Simulation summary

LDA run on Sb3GaN4 (P3m1) finished: theoretical band gap E_g = 0.00 eV
revTPSS run on Y3As2Se (C2/m) finished: theoretical band gap E_g = 0.00 eV
DD-RSH-CAM run on TlInSeCl6 (I-4) finished: theoretical band gap E_g = 3.54 eV
PBEsol run on Ba2ZnO2I2 (C2/m), on the lattice of Sr2ZnO2I2 finished: theoretical band gap E_g = 3.56 eV